According to DFT-PBEsol, Mg substituting for Si in beta-MoSi2 (space group P6222) (1 in 18) has an energy of substitution of 1.10 eV.
At the DFT-PBEsol level, oxygen incorporated on the carbon sublattice in Si3C (space group P-6m2, no. 187) (1 out of 8) shows an energy of substitution of -1.92 eV.
At the r²SCAN+SOC level, potassium incorporated on the cesium sublattice in CsLiCdTe2 (space group I-4m2, no. 119) (1 out of 9) (remark: doubtful: it includes the strain energy of another functional's geometry) shows an energy of substitution of 0.39 eV.
According to mBEEF, bismuth incorporated on the tin sublattice in a sheet of TiNiSnS3 (1 out of 6) (remark: doubtful: it includes the strain energy of another functional's geometry) has an energy of substitution of -0.06 eV.